Simulation summary

Formula  Symmetry  System  Functional  Remark  Result
4H-silicon carbide  -  As–Cl defect pair (As(Si)–Cl(C)), 4H polytype, charge 0, on the Si site with 4 C at 1.89 to 1.90 Å and the C site with 4 Si at 1.88 to 1.90 Å, atom: Cl with 3 Si at 2.18 to 2.60 Å and 1 As at 2.76 Å, part of the defect  HSE06 ΔSCF on r²SCAN geometries  such values missed their lab check, which had only other elements  Cl 2p XPS chemical shift vs. Cl on the C site (q = +3) -2.21 eV
zinc-blende CdTe  F-43m  As on Te's site next to Cl on Te's site, charge 0, atom: Cl with 3 Cd at 2.76 to 2.80 Å, part of the defect  HSE06 ΔSCF on r²SCAN geometries  such values missed their lab check, which had only other elements  Cl 2p XPS chemical shift vs. Cl on the Te site (q = +1) -0.25 eV
m-zirconia  -  Cl–Sc defect pair (Cl(O)–Sc(Zr)), charge +2, on the O site with 3 Zr at 2.05 to 2.16 Å, atom: Cl with 2 O at 1.73 to 2.25 Å, 1 Sc at 2.45 Å and 4 Zr at 2.69 to 3.25 Å, part of the defect  PBEsol ΔSCF on r²SCAN geometries  such values missed their lab check, which had only other elements  Cl 2p XPS chemical shift vs. Cl on the O site (q = +1) 1.88 eV